Computed values

| Compound | Space group | System | Functional | Remark | net spin moment [μB/atom] |
|---|---|---|---|---|---|
| VTaTe$_4$ | P2/m, no. 10 | - | LDA (VWN) | - | 0.16 |
| NiFe$_2$Co | P$\bar{6}$m2, no. 187 | - | WC | - | 1.77 |
| FeCo$_3$B$_2$ | Fmm2, no. 42 | - | r²SCAN | - | 1.10 |
| bcc Fe | Im-3m | (110) surface, 9.8 Å film | GGA-PBEsol | - | 2.26 |
| Cr2MoS6 | C2/m | - | r²SCAN | - | 0.35 |
| MnFe$_3$ | Cmmm, no. 65 | - | GGA-PBE | - | 1.82 |
| TiTaO$_4$ (010) surface | Cmmm, no. 65 | d$_{slab}$ = 10.1 Å | r²SCAN+rVV10 | - | 0.12 |
| MgCuAl2 | - | (001) film, about 14 Å thick, with Ti for the outermost Al | GGA-PBEsol | - | 0.16 |
| Fe$_2$Ni (0001) surface | P$\bar{3}$m1, no. 164 | d$_{slab}$ = 4.9 Å | GGA-PBE | - | 2.14 |
| Ni | Fm-3m | (001) surface, 21.1 Å film | GGA-PBE | - | 0.65 |
| Mn$_2$CoPd (110) surface | P4/mmm, no. 123 | d$_{slab}$ = 8.3 Å | GGA-PBEsol | - | 2.26 |
| PdNi$_4$ (10$\bar{1}$1) surface | R$\bar{3}$m, no. 166 | d$_{slab}$ = 4.5 Å | r²SCAN | - | 0.72 |
| TiCrSb2 | P-3m1 | - | r²SCAN | doubtful | 0.47 |
| MnGe | P213 | (001) surface, 7.1 Å film | GGA-PBE | - | 1.20 |
| A-type Eu2O3 | P-3m1 | - | GGA-PBE | - | 2.40 |
| rock-salt MnO | Fm-3m | (001) surface, 11.1 Å film | GGA-PBE | not the ground state | 2.43 |
| BiSbRuFeO$_6$ | R3, no. 146 | - | SCAN | - | 0.40 |
| CePd2Ga2 | P4/nmm | - | r²SCAN | - | 0.20 |
| MoGeO$_4$ | Cmmm, no. 65 | - | GGA-PBE | not the ground state | 0.19 |
| PdNi (11$\bar{2}$0) surface | R$\bar{3}$m, no. 166 | d$_{slab}$ = 9.3 Å | GGA-PBEsol | - | 0.52 |
| Mn$_2$AsPS$_6$ | - | atomically thin sheet | HSE | - | 0.40 |
| NiCu (11$\bar{2}$0) surface | P$\bar{6}$m2, no. 187 | d$_{slab}$ = 8.6 Å | optB88-vdW | doubtful | 0.12 |
| Co$_2$Cu$_2$Al (001) surface | I4/mmm, no. 139 | d$_{slab}$ = 7.3 Å | GGA-PBE | - | 0.30 |
| MnFeAs | P$\bar{6}$2m, no. 189 | - | DFT-LDA | - | 1.43 |